{"formula": "rutile TiO2 with 2 Al for Ti and 1 O vacancy in 16 formula units", "case": "lowest arrangement found, (101) film at 0% biaxial strain, space group Fmm2, the ideal rutile cell's axes", "xc": "PBEsol on r²SCAN+rVV10 geometries", "remark": "not checked against measurements; functionals give different space groups; for one orientation of the dopants", "average oxygen Born charge along a [e]": -2.73, "average Born dynamical charge of O along b [e]": -2.73, "average dynamical effective charge of oxygen in the c direction [e]": -3.44}